Calculated properties

Within DFT-HSE06, a threefold-coordinated Ga atom with one dangling bond and three N neighbours, near the interface between SiO2 and the polar faces of GaN (0.7 Å into the GaN from interface 1, the Ga face, (0001), of GaN against SiO2, total charge 0, reaction: among the atoms of Ga-H + H′2, a step that breaks Ga-O, Ga-H and H-H and forms Ga-H and H-H) (remark: one path at one site in one model; not checked against measurements) is found to have an energy of the initial state relative to the neutral passivated site alone and H2 in the gas of 0.06 eV.